DFT results

formula & case & theory & remark & result \\
\hline
2×1-reconstructed Si(001) with all other surface sites terminated by Cl & reaction Si3H8(g) → Si2H5* + SiH3* (dissociative adsorption) at the two atoms of one dimer (bare Si and bare Si), simulation cell of area 2.36 nm² & transition-state theory on r2SCAN+rVV10 & this method missed its lab check on barriers & log10(k/s⁻¹) from the adsorbed state at 800 °C 9.7; log10(k/s⁻¹) from the adsorbed state at 1000 °C 10.0 \\
H-covered Si(001)-2×1 & reaction GeH3SiH3(g) + H* → SiH3* + GeH4(g) (exchange with a surface group; the two bonds swap partners) at a surface Ge atom next to Ge, 2.36 nm² cell & transition-state theory on HSE06-D3(BJ)//r2SCAN+rVV10 with a CCSD(T) cluster correction & not checked against measurements & log10(k/s⁻¹) from the adsorbed state at 800 °C 1.6; log10(k/s⁻¹) from the adsorbed state at 1000 °C 3.4 \\
amorphous SiO2 surface with 4.1 fluorine atoms per square nanometer & etch step (*O)SiF3 + HF(g) + HF(g) → *OH + HF(g) + SiF4(g) (HF breaking the last Si-O back bond, with a second HF as the proton's relay; once the site has reacted with 1 HF), initial d(Si-F) = 1.56, 1.57, 1.57 Å and d(Si-O) = 1.61 Å at the reacting Si, 1.61 Å bond broken, cell area 1.45 nm² & transition-state theory on HSE06-D3(BJ)//r2SCAN+rVV10 & r2SCAN+rVV10 missed its lab check on barriers; one patch of a glass that a learned potential made; one site of one small amorphous model; the surface is metastable, as it has a lower form & log10(k/s⁻¹) for barrier crossing from the adsorbed state at 25 °C -0.8; log10(k/s⁻¹) for barrier crossing from the adsorbed state at 250 °C 4.3; log10(k/s⁻¹) for barrier crossing from the adsorbed state at 600 °C 6.9 \\
Mo(110) surface, no adsorbates or surface termination groups & reaction NMe2* → NMe* + CH3* (ligand's decomposition on a metal; following HNMe2 → NMe2* + H), surface supercell of 1.12 nm² & transition-state theory on rev-vdW-DF2//r2SCAN+rVV10 & - & log10(k/s⁻¹) at 100 °C -3.5; log10(k/s⁻¹) at 200 °C 0.1; log10(k/s⁻¹) at 300 °C 2.4; log10(k/s⁻¹) at 400 °C 4.0 \\
β-Si3N4(0001) with 6.0 NH2 and 6.0 NH per nm² & etch step (*N)2(*NH)SiH + HF(g) + H2O(g) → (*N)2SiHF···*NH2 + H2O(g) (HF adding across the Si-N back bond (to *NH), with H2O as the proton's relay), 1.50 nm² cell & transition-state theory on HSE06-D3(BJ)//r2SCAN+rVV10 with a CCSD(T) cluster correction & r2SCAN+rVV10 missed its lab check on barriers; the products lie above the transition state & log10(k/s⁻¹) for barrier crossing from the adsorbed state at 25 °C -4.0; log10(k/s⁻¹) for barrier crossing from the adsorbed state at 250 °C 2.8; log10(k/s⁻¹) for barrier crossing from the adsorbed state at 600 °C 6.5 \\
clean Si(001)-(2×1) apart from the reaction site & reaction Cl* + H* → HCl(g) (recombinative desorption) at the two atoms of one dimer (Si-Cl and C-H), surface supercell of 2.36 nm² & transition-state theory on RPBE//r2SCAN+rVV10 & r2SCAN+rVV10 missed its lab check on barriers; the products lie above the transition state & log10(k/s⁻¹) at 400 °C -6.0; log10(k/s⁻¹) at 600 °C -1.4; log10(k/s⁻¹) at 800 °C 1.5; log10(k/s⁻¹) at 1000 °C 3.5 \\
hydroxylated wurtzite ZnO(0001) (5.6 bridging OH nm⁻²) & reaction O-H* + GaCl3 → O-GaCl2* + HCl (first ligand exchange), surface supercell of 1.08 nm² & transition-state theory on HSE06-D3(BJ)//r2SCAN+rVV10 & r2SCAN+rVV10 missed its lab check on barriers; the polar slab has an unscreened field; the products lie above the transition state; the saddle may be that of another motion & log10 k (s⁻¹) for barrier crossing starting from an intermediate, 100 °C -12.8; log10 k (s⁻¹) for barrier crossing starting from an intermediate, 200 °C -7.1; log10 k (s⁻¹) for barrier crossing starting from an intermediate, 300 °C -3.4; log10 k (s⁻¹) for barrier crossing starting from an intermediate, 400 °C -0.7 \\
clean Ge(001)-(2×1) apart from the reaction site & reaction BH2* → BH* + H* (decomposition of an adsorbed fragment; the group's H moves to a surface Ge atom that is two bonds from its site, and its B atom bonds to a surface Sn atom that is bonded to its site) at the two atoms of one dimer (Ge-BH2 and Sn-H), surface supercell of 2.56 nm² & transition-state theory on RPBE//r2SCAN+rVV10 & r2SCAN+rVV10 missed its lab check on barriers; the surface rearranged as it relaxed & log10(k/s⁻¹) at 300 °C -1.4; log10(k/s⁻¹) at 400 °C 0.8; log10(k/s⁻¹) at 500 °C 2.5 \\
hydroxylated α-Al2O3(1-102), with 4.1 terminal OH and 4.1 bridging OH per nm² & reaction O-H* + HfCl4 → O-HfCl3* + HCl (first ligand exchange), surface supercell of 1.22 nm² & transition-state theory on ωB97M-V//r2SCAN+rVV10 & r2SCAN+rVV10 missed its lab check on barriers; the products lie above the transition state & log10 k (s⁻¹) for barrier crossing starting from an intermediate, 100 °C -9.2; log10 k (s⁻¹) for barrier crossing starting from an intermediate, 200 °C -4.3; log10 k (s⁻¹) for barrier crossing starting from an intermediate, 300 °C -1.1; log10 k (s⁻¹) for barrier crossing starting from an intermediate, 400 °C 1.2 \\
H-terminated GaN(0001) apart from the reaction site & reaction NH2* + H* → NH3(g) (recombinative desorption) at two neighbouring top atoms (Sc-NH2 and Ga-H), H on 3 of every 4 surface atoms, 1.05 nm² slab cell & transition-state theory on rev-vdW-DF2//r2SCAN+rVV10 & r2SCAN+rVV10 missed its lab check on barriers; the products lie above the transition state; the surface rearranged as it relaxed & log10(k/s⁻¹) at 700 °C 4.1; log10(k/s⁻¹) at 900 °C 5.8; log10(k/s⁻¹) at 1100 °C 7.0 \\